{"formula": "Fe4Y3SrO12", "sg": "Pm, No. 6", "xc": "r²SCAN+U", "log moment slope with log volume": 0.14, "hydrostatic bulk modulus [GPa]": 182}
{"formula": "DyCuIn", "sg": "P-62m", "xc": "r2SCAN", "bulk modulus [GPa]": 85}
{"formula": "PtCo2S4", "sg": "Fd-3m, No. 227", "xc": "HSE06", "theoretical band gap with spin-orbit coupling [eV]": 0.00}
{"formula": "BaSb2Se4", "sg": "Cmcm", "xc": "r²SCAN+rVV10 shifted to the HSE06 gap", "theoretical onset above band gap [eV]": 0.24, "onset of direct absorption at 10 per μm [eV]": 1.38, "direct absorption at 589 nm [per μm]": 32, "efficiency of an ideal solar cell 0.5 μm thick by direct absorption [%]": 9.5}
{"formula": "Mn2HoO5", "sg": "Pbam, No. 55", "xc": "r²SCAN+U", "formation energy [eV per atom]": -2.70}
{"formula": "In4Co2Sc3", "sg": "P-6, No. 174", "xc": "r2SCAN", "shear modulus [GPa]": 51.3, "Young's modulus [GPa]": 128, "Poisson ratio": 0.24, "density [g/cm³]": 6.86, "hydrostatic bulk modulus [GPa]": 82.7, "universal anisotropy index": 0.35}
{"formula": "La2MgAu3Sn4", "sg": "P-4m2", "xc": "r2SCAN", "electrons per atom (filled shells, La 5d)": 2.1, "band centre from the Fermi level (filled shells, La 5d) [eV]": -2.46, "electrons per atom (filled shells, La 4f)": 0.2, "band centre from the Fermi level (filled shells, La 4f) [eV]": -1.59, "electrons per atom (filled shells, Au 5d)": 9.6, "band centre from the Fermi level (filled shells, Au 5d) [eV]": -5.30}
{"formula": "C18H13ClN2O", "sg": "P-1, No. 2", "xc": "r²SCAN+rVV10", "formation energy [eV per atom]": 0.00}
{"formula": "rubidium tetraperoxoniobate", "sg": "I-42m, No. 121", "xc": "r2SCAN", "hole mass (in the ab plane) [m_e]": 4.7}
{"formula": "Rb3Ce2YS6", "sg": "C2/m", "xc": "HSE06", "theoretical least direct gap [eV]": 2.97}
{"formula": "Pd2Mg3La", "sg": "C2/m, No. 12", "xc": "r2SCAN", "interband ε2 (3 eV)": 6.9, "interband ε2 (5 eV)": 4.2}
{"formula": "Fe2YGeC", "sg": "Cmcm, No. 63", "xc": "r2SCAN", "electrons per atom (filled shells, Y 4d)": 2.1, "electrons per atom (filled shells, Fe 3d)": 6.7, "band centre from the Fermi level (filled shells, Fe 3d) [eV]": -2.81, "electrons per atom (filled shells, Ge 4s)": 1.4, "band centre from the Fermi level (filled shells, Ge 4s) [eV]": -9.69, "electrons per atom (filled shells, Ge 4p)": 3.2}
{"formula": "Li4O(CO3)", "sg": "Cm", "xc": "r²SCAN shifted to the HSE06 gap", "refractive index at 589 nm (at 29° from c)": 1.47, "refractive index at 589 nm (along b)": 1.60, "refractive index at 589 nm (at 21° from a)": 1.61}
{"formula": "Al4Au3RhLa2", "sg": "P-4m2, No. 115", "xc": "r2SCAN", "mean Bader basin volume (La) [Å³]": 21.9, "mean Bader basin volume (Rh) [Å³]": 25.9, "mean Bader basin volume (Au) [Å³]": 32.5, "mean Bader basin volume (Al) [Å³]": 8.9}
{"formula": "AgHfMgSc", "sg": "P4mm, No. 99", "xc": "r2SCAN", "field gradient Vzz (Sc) [×10²¹ V/m²]": -0.92, "field gradient's asymmetry (Sc)": 0.00, "quadrupole coupling size (Sc) [MHz]": 4.90, "highest NQR line (Sc) [MHz]": 1.05, "field gradient Vzz (Mg) [×10²¹ V/m²]": -0.41, "field gradient's asymmetry (Mg)": 0.00}
{"formula": "Ga2ZnAgCa", "sg": "I-4m2, No. 119", "xc": "r2SCAN", "states at the Fermi level per eV per atom of its element (Ca 3d)": 0.41, "states at the Fermi level per eV per atom of its element (Ag 4d)": 0.083, "states at the Fermi level per eV per atom of its element (Zn 3d)": 0.015, "states at the Fermi level per eV per atom of its element (Ga 4s)": 0.049, "states at the Fermi level per eV per atom of its element (Ga 4p)": 0.57}